Calculated properties

- Ba2IrSbN [P4/mmm]: r²SCAN+rVV10 imaginary part of the interband dielectric function at 3 eV 9.2, imaginary part of the interband dielectric function at 5 eV 5.7
- IrGa3 [Cmcm]: r²SCAN average Bader charge of Ir -1.34 e, average Bader charge of Ga 0.45 e
- Sr2CoScO5 [P2_1]: r²SCAN+U second-order elastic constant C11 218 GPa, second-order elastic constant C12 47.5 GPa, second-order elastic constant C13 44.0 GPa, second-order elastic constant C22 121 GPa, second-order elastic constant C23 71.2 GPa, second-order elastic constant C33 85.5 GPa
- Ca4LaMg5 [P4/mmm]: r²SCAN ρλ product along the least favorable axis 22.9 ×10⁻¹⁶ Ω m², spin polarization P of the electric current -5 %
- Ba2Pd3Cu [R-3m]: r²SCAN ε′(633 nm) 4.8, ε″(633 nm) 19
- WRh6Sb [P4/mmm]: r²SCAN R(450 nm) 67 %, R(550 nm) 69 %, R(633 nm) 69 %, R(650 nm) 68 %
- MgCo2F6 [R3]: r²SCAN+U ⟨V_Bader⟩(Mg) 4.5 Å^3, ⟨V_Bader⟩(Co) 9.5 Å^3, ⟨V_Bader⟩(F) 14.3 Å^3
- C24H38N8O8 [P-1]: r²SCAN+rVV10 closest H–O contact distance 0.98 Å, closest H–N contact distance 1.03 Å, closest C–H contact distance 1.08 Å, closest C–O contact distance 1.26 Å, closest C–N contact distance 1.33 Å, shortest C–C distance 1.36 Å